| Formula | Method | Total net Bader charge summed over the adsorbate atoms [e] | Change in work function due to adsorption of one adsorbate per 1.16 nm² [eV] | Highest adsorbate normal-mode frequency (harmonic approximation) [cm-1] |
|---|---|---|---|---|
| CH3C(O)2CHC(CH)O_ads on rhodium (100) | rev-vdW-DF2 | -1.34 | -0.28 | 3041 |